Computed values

Compound  Space group  Case  Method  Remark  Result
AlMn5  Cmmm, orthorhombic  (100) surface plane, 3.9 Å thick film  DFT (PBEsol)  doubtful  surface energy 2.77 J/m²
Nb3PbSn2Zr3  P-62m, hexagonal  -  hybrid DFT (HSE06)  -  computed band gap 0.00 eV
FeGe3Mn4  P-31m, trigonal  neutral native manganese interstitial, 32-atom supercell, referenced to the pure elements  DFT (PBEsol)  doubtful  defect formation energy 0.34 eV
Ba2MnPt3Sn4  P-4m2, tetragonal  neutral tin monovacancy (site 1 of 3), 30-atom supercell, referenced to the pure elements  DFT (LDA)  doubtful: it includes the strain energy of another functional's geometry  defect formation energy 2.70 eV
monazite-type CaO4Se  -  -  DFT (r2SCAN)  -  computed widest gap near the Fermi level 4.387 eV; computed gap between filled and empty levels 4.387 eV
MgSn2O3  Pmmn  neutral O vacancy (2-fold site), 24-atom cell, from the pure elements  DFT (LDA)  doubtful: it includes the strain energy of another functional's geometry  defect formation energy 5.02 eV
Ir3W  Pm-3m, cubic  (111) surface plane, 6.7 Å thick film  hybrid DFT (HSE06)  doubtful: it includes the strain energy of another functional's geometry  surface energy 2.74 J/m²
In3Se2S2  C2/m  -  r²SCAN+SOC  doubtful: it includes the strain energy of another functional's geometry  energy of formation -0.68 eV per atom
SnWMoS6  Cm  sheet, 1 layer  rVV10  -  cleavage energy 0.43 J/m²
Ir3RhSn2  Pmn21, orthorhombic  -  DFT (PBEsol)  -  bulk modulus 237 GPa
AlC3Ta2Ti2  P3m1, trigonal  oxygen-on-carbon substitution (site 4 of 6), x_O = 4.17%  hybrid DFT (HSE06)  -  density of states within about 0.4 eV of the Fermi level 0.244 states/eV per atom
BaPtSiSr  R3m, rhombohedral  (11-20) surface plane, 10.7 Å thick film  DFT (PBEsol)  -  surface energy 0.67 J/m²
MgNb2S4  Pnnm, orthorhombic  (100) surface plane, 11.5 Å thick film  DFT (r2SCAN)  -  computed band gap 0.00 eV
Ba2LaO6Ta  R-3, rhombohedral  sulfur-on-oxygen substitution, 1 of 18 replaced  SevenNet-l3i5 (machine-learned potential)  -  substitution energy 2.72 eV
CaLa  -  (110) thin film, film thickness ~10 Å, {100}-oriented with respect to the parent cubic axes, Ba in place of the outermost Ca  DFT (PBEsol)  -  computed band gap 0.00 eV
B2Co2Tb  I4/mmm, tetragonal  -  DFT (r2SCAN)  not the ground state  net moment 1.22 μB per atom
Sr2NF  Fd-3m  (001) surface, 5.3 Å film  vdW-DF2  -  electron affinity 2.55 eV
ClF2NaSn  P21/m, monoclinic  -  DFT (PBEsol)  -  bulk modulus 25 GPa
NbTa11  C2/m, monoclinic  neutral tantalum monovacancy (site 2 of 5), simulation box of 36 atoms  DFT (r2SCAN)  -  density of states within about 0.4 eV of the Fermi level 1.228 states/eV per atom
ClCsO2Rb  Cm, monoclinic  (010) surface plane, 7.3 Å thick film  hybrid DFT (HSE06)  doubtful: it includes the strain energy of another functional's geometry  surface energy 0.14 J/m²
AgAuInY  -  (110) thin film, ca. 10 Å thick  vdW-DF-C09  -  computed band gap 0.00 eV
Al8MoNiTa2  P3m1, trigonal  -  hybrid DFT (HSE06)  doubtful: it includes the strain energy of another functional's geometry  energy of formation -0.30 eV per atom
Bi2Se6Sr3  R-3m, rhombohedral  neutral selenium monovacancy (next to 6 Sr), simulation box of 33 atoms  vdW-DF-cx  doubtful  computed widest gap near the Fermi level 0.424 eV
AlInPd3Pt3  C2/m, monoclinic  -  SCAN+rVV10  -  energy of formation -0.59 eV per atom